Computed values

- Na2Ba2OTe2 (space group I4/mmm), species: Na: r2SCAN+rVV10 energy to give off solid Na 1.24 eV per Na atom, first-step mass loss due to Na release 5.2 %